Simulation summary

Ni4GeSi (P4/mmm); r2SCAN; density of states within about 0.2 eV of the Fermi energy 0.366 states/eV per atom
tetragonal ordered CoGa₀.₂Al₀.₈ (P4/mmm, #123); SOGGA; cell volume per atom 11 Å³ per atom